DFT results

B3LYP-D4/C-PCM with no outer waters run on aqueous [TeCl(OH)3(H2O)2], distorted octahedral, singlet finished: highest harmonic wavenumber = 3832 cm-1
optB88-vdW//rev-vdW-DF2 run on the reaction cyclo[CH2CH2CH2CHCH]* → cyclo[CH2CH2CHCHCH]* + H* on Ni(111) (remark: the same calculation in rev-vdW-DF2 missed its lab check) finished: activation barrier from the adsorbed reactant = 0.46 eV, energy of the transition state relative to the gas-phase reactant = -0.63 eV
r2SCAN ΔSCF on r2SCAN+rVV10 geometries run on clean Al(111), surface Al atom (bonded to 9 Al, and to O of the adsorbate; 0.2 Å above the adsorbate-free surface's top heavy atom) beside intact adsorbed H2O, at a coverage of 0.91/nm² (remark: its lab check passed, but had no case like this) finished: core-level Al 2p3/2 binding energy (from the Fermi level, calibrated to one measured line) = 73.17 eV, core-level Al 2p3/2 binding-energy shift (relative to the substrate's own line) = 0.52 eV, initial-state part of the Al 2p3/2 shift (relative to the substrate's own line) = 0.53 eV, final-state (screening) part of the Al 2p3/2 shift (relative to the substrate's own line) = -0.01 eV
r²SCAN run on polar orthorhombic (Pca21) ZrO2 with Ba on 3.12% of the cation sites and compensating vacancies on 1.56% of the O sites, (111) film at -3% biaxial strain, one quasi-random Zr31BaO63 cell (remark: not checked against measurements) finished: lattice constant a = 5.237 Å, lattice constant b = 5.023 Å, lattice constant c = 5.073 Å
LAK on r2SCAN geometries run on amorphous In-Ga-Zn oxide (In:Ga:Zn = 1:2:1), In atom (neighbours O at 2.03, 2.12, 2.19 and 2.20 Å; nearest metal Ga at 3.16 Å; 3.3 Å from the defect) with the most spin in its sphere at an O vacancy holding one H (charge 0; as H on metal; the missing O was bonded to 1 In and 2 Ga; nearest metals Ga at 1.9 Å, In at 2.1 Å, Ga at 2.6 Å, Zn at 2.7 Å and In at 3.3 Å) (remark: not checked against measurements; a learned potential made the glass; the isotropic part lacks core polarization; this form is never the stable one in HSE06) finished: isotropic ¹¹⁵In hyperfine coupling = 2115 MHz, principal ¹¹⁵In hyperfine value (smallest in size) = 2023 MHz, principal ¹¹⁵In hyperfine value (middle in size) = 2024 MHz, principal ¹¹⁵In hyperfine value (largest in size) = 2296 MHz
HSE06 on r2SCAN geometries run on an extra La atom in amorphous SiOCN with 11% H, charge +3, Fermi level at mid-gap, mean over cells' lowest sites (remark: not checked against measurements; the glass is a bond-switching model) finished: solution energy (against a free La atom) = -3.58 eV
B2GP-PLYP-D3(BJ)//ωB97X-D3(BJ) run on gas-phase dissociation BH(OtBu) → BH + OtBu (remark: not checked against measurements) finished: bond dissociation energy at 0 K = 5.29 eV
ωB97M-V//r2SCAN+rVV10 run on Co(CO)3(NO)/β-Si3N4(0001) adsorption system with site densities of 6.0 per nm² for NH2 and 6.0 per nm² for NH, intact molecule, surface coverage 0.67 nm^-2 (remark: not checked against measurements) finished: adsorption energy (negative if bound) = -0.43 eV
HSE06 ΔSCF on r2SCAN+rVV10 geometries run on pristine p(2×2)-reconstructed Si(100) with buckled dimers, surface Si atom (bonded to 3 Si, and to Zr of the adsorbate; 0.2 Å below the adsorbate-free surface's top heavy atom; one of 2 alike) beside reacted ZrCl4 (split into Cl2Zr (on Si) and 2 × Cl (on Si)), at a coverage of 0.85/nm² (remark: its lab check passed, but had no case like this; other products may be lower) finished: core-level Si 2p3/2 binding energy (from the vacuum level of the adsorbate-free surface, calibrated to one measured line) = 104.00 eV, core-level Si 2p3/2 binding-energy shift (relative to the substrate's own line) = -0.29 eV
r2SCAN with HSE06 band edges run on cubic BAs (space group F-43m), interstitial Co (remark: a lower state may be missing) finished: highest stable charge = 1 e, lowest stable charge = -1 e
r²SCAN run on CuAu-I ordered In0.5Ga0.5As, pair made of an As vacancy defect and a Ga vacancy defect (VAs–VGa), net charge -2 e, In/Ga ordering on alternate (001) planes, unlike the near-random real alloy (remark: the vacancy's electrons may be shared out unevenly) finished: Bader charge of In (mean over 2 atoms 4.2 Å from the defect's centre) = 0.67 e, Bader charge of As (mean over 2 atoms 4.3 Å from the defect's centre) = -0.69 e, Bader charge of In (mean over 2 atoms 4.3 Å from the defect's centre) = 0.67 e, Bader charge of In (mean over 2 atoms 5.1 Å from the defect's centre) = 0.68 e, Bader charge of Ga (one atom 5.2 Å from the defect's centre) = 0.65 e
HSE06-D3(BJ)//r2SCAN+rVV10 run on low-cristobalite SiO2(101) carrying 4.9 single (Q³) SiOH groups per 100 Å², reaction O-H* + GeMe4 → O-GeMe3* + CH4 (first ligand exchange), simulation box cross-sectional area: 1.63 nm2 (remark: not checked against measurements) finished: adsorption energy before reaction (negative if bound) = -0.51 eV, reaction energy (from the separated reactants to the separated products) = -1.17 eV, reaction energy (from the separated reactants to the adsorbed products, before desorption) = -1.35 eV, desorption energy of the gaseous product = 0.17 eV